Computed values

## WScC$_2$ in #166, temperature: 300
PET-MAD, anharmonic (SCPH), static frequency at 300 K, on a structure that the potential relaxed and DFT didn't results
static ω(Γ) of the lowest optical branch at T = 300 K (SCPH, MLIP): 133 cm-1

## AgSe2 in Pnnm, temperature: 300
PET-MAD, anharmonic (SCPH), static frequency at 300 K, on a structure that the potential relaxed and DFT didn't results
static ω(Γ) of the lowest optical branch at T = 300 K (SCPH, MLIP): 36 cm-1